* Cr3WO6 (space group R-3): r2SCAN+U volume per atom 10 A^3/atom
* Fe1 La1 Mn1 O6 (space group P312): r2SCAN volume per atom 12 A^3/atom